According to HSE06 hybrid DFT, the Si–F complex (Si(C)–F(C)) in 4H-silicon carbide (4H polytype, charge 0, spin 1/2, on the quasi-cubic site of C and the quasi-cubic site of C, about C1 symmetry, nucleus: C with 4 Si at 1.86 to 1.91 Å, 4.98 Å from the atom with the most spin) has a ¹³C hyperfine A-tensor eigenvalue closest to zero of 26.8 MHz, a principal ¹³C hyperfine coupling constant of intermediate magnitude of 26.9 MHz, an A(¹³C) principal value (largest in magnitude) of 41.1 MHz and a core spin-polarisation contribution to the ¹³C Fermi contact term of -4.90 MHz.